Computed values

## LuCuIn (space group P-62m)
r²SCAN+D3(BJ)-ATM results
formation energy from the elements: -0.47 eV per atom

## Hf4GaC3 (space group P63/mmc), C-site Si (Si_{C}) (site 2 of 2), substituted fraction x = 1/18
DFT (r2SCAN) results
density of electronic states g(E) within roughly 0.4 eV on either side of the Fermi level: 0.192 states/eV per atom

## In2Cu2Hf3Se8 (space group P-1), Te substituting for Se (site 3 of 4), 1 in 16
hybrid DFT (HSE06) results
calculated largest energy gap near the Fermi level: 0.928 eV
calculated energy of the lowest unoccupied state relative to the highest occupied state: 0.928 eV

## AuAsO4 (space group I-4), (100) facet, 12.1 Å thin film
PBEsol+D3(BJ) results
remark: doubtful: it includes the strain energy of another functional's geometry
γ_surf: 0.48 J/m²

## La4RuAu (space group C2/c)
PET-OMAD-S (machine-learned potential) results
formation energy from the elements: -0.50 eV per atom

## PdAu2Cu2Zn2, (001) surface slab, ~12 Å thick, indexed on the ordered crystal's axes, outermost Au replaced by Ag
DFT (PBEsol) results
remark: doubtful
density of electronic states g(E) within roughly 0.2 eV on either side of the Fermi level: 0.289 states/eV per atom

## ZnAlAsS (space group R3m), (11-20) facet, 5.9 Å thin film
DFT (PBEsol) results
ionization potential: 5.62 eV

## Ag2SiSe3 (space group Cmc21), (100) facet, 12.0 Å thin film
revTPSS results
remark: doubtful: it includes the strain energy of another functional's geometry
γ_surf: 0.03 J/m²

## Cu3SbS4 (space group P-43m), Cu-site Zn (Zn_{Cu}), substituted fraction x = 1/12
BEEF-vdW results
density of electronic states g(E) within roughly 0.4 eV on either side of the Fermi level: 0.321 states/eV per atom

## Ni3AuC (space group Pm-3m), Au-site Ga (Ga_{Au}), substituted fraction x = 1/8
hybrid DFT (HSE06) results
remark: doubtful: the run may have ended in a false, metastable or unconverged electronic or spin state
density of electronic states g(E) within roughly 0.4 eV on either side of the Fermi level: 0.292 states/eV per atom
spin polarization near the Fermi level: -4.61 %
total spin magnetic moment of the cell: 9.868 μB
largest single-site spin moment (m_max): 0.418 μB

## Fe6Ge2P (space group P-62m), (10-10) surface, 16.4 Å film
DFT (r2SCAN) results
γ_surf: 1.52 J/m²

## Y8Si3Te3Se (space group R-3m), neutral Se interstitial (Se_{i}), 30-atom supercell
DFT (r2SCAN) results
maximum host-atom displacement: 0.029 Å

## Nb6Al7 (space group R-3m), Al-site Hg (Hg_{Al}) (6-fold site), substituted fraction x = 1/28
r²SCAN+rVV10 results
energy of substitution: 0.52 eV

## Ni2GeO4 (space group Fd-3m), Mn substituting for Ge, 1 in 8
LDA+U results
total spin magnetic moment of the cell: 35 μB
largest single-site spin moment (m_max): 3.579 μB

## Ti6MnIn2 (space group P-62m)
DFT (PBEsol) results
density of electronic states g(E) within roughly 0.4 eV on either side of the Fermi level: 1.139 states/eV per atom

## Mg2GaSbN4 (space group Pmc21)
optB88-vdW results
remark: doubtful
hole conductivity effective mass (directional harmonic mean): 1.458 mₑ

## In4GaBAs6 (space group P1), Ge substituting for B, 1 in 4
hybrid DFT (HSE06) results
calculated energy of the lowest unoccupied state relative to the highest occupied state: 0.000 eV

## Ni2GaO4 (space group I41/amd)
MS-PBEl results
density of electronic states g(E) within roughly 0.4 eV on either side of the Fermi level: 0.395 states/eV per atom
spin polarization near the Fermi level: 99.67 %
largest single-site spin moment (m_max): 1.329 μB

## HfTa2WSi2 (space group Fmm2)
PET-OMAD-S (machine-learned potential) results
Voigt–Reuss–Hill shear modulus: 90.78 GPa
Hill Young's modulus E_H: 235.0 GPa
Poisson's ratio (Hill): 0.294
aggregate compressional wave velocity V_P: 4.788 km s⁻¹
polycrystalline transverse sound velocity: 2.586 km s⁻¹
Θ_D (elastic): 341.7 K

## YSc2In3N6 (space group P4/mmm), La substituting for Y, 1 in 4
hybrid DFT (HSE06) results
energy of substitution: 2.35 eV

## CaNiPN (space group P4/nmm), (100) facet, 10.9 Å thin film
DFT (PBEsol) results
electron work function: 3.36 eV

## AgCuIn2Se2Te2 (space group C2), neutral In-on-Te antisite defect (In_{Te}), 32-atom cell, chemical potentials of the pure elements
DFT (r2SCAN) results
energy of formation: 1.62 eV

## CsKTl2Se4 (space group I422)
HSE03 results
remark: doubtful
electron effective mass: 0.26 mₑ

## HfCu2Si2 (space group I4/mmm), Si-site Zn (Zn_{Si}), substituted fraction x = 1/10
AM05 results
remark: doubtful: it includes the strain energy of another functional's geometry
energy of substitution: 0.06 eV

## Cs2SnHgBr6 (space group R-3), neutral Br interstitial (Br_{i}), 30-atom cell, chemical potentials of the pure elements
DFT (PBEsol) results
remark: doubtful
energy of formation: 0.00 eV

## Y2SiS (space group I41/amd)
DFT (r2SCAN) results
density of electronic states g(E) within roughly 0.2 eV on either side of the Fermi level: 0.167 states/eV per atom

## FeCoPt2 (space group Cm), (010) facet, 6.7 Å thin film
vdW-DF-cx results
electron work function: 4.51 eV

## Ba2CuO3 (space group Immm), Cu-site Be (Be_{Cu}), substituted fraction x = 1/5
DFT (PBEsol) results
remark: doubtful: a missing or small moment may come from starting with too little spin, or none
energy of substitution: -2.72 eV

## Mg3Y3PtPd2 (space group P-62m), (10-10) facet, 12.6 Å thin film
hybrid DFT (HSE06) results
density of electronic states g(E) within roughly 0.2 eV on either side of the Fermi level: 0.673 states/eV per atom

## Ag8Cu (space group R-3), (0001) facet, 13.8 Å thin film
DFT (PBEsol) results
γ_surf: 1.02 J/m²

## In3Ga2As2Sb3 (space group C2)
DFT (r2SCAN) results
mean shortest distance from As to any other atom: 2.469 Å

## Pd3AgZn (space group C2/m), neutral Ag-on-Zn antisite defect (Ag_{Zn}), 30-atom cell, chemical potentials of the pure elements
r²SCAN+D3(BJ) results
energy of formation: 1.48 eV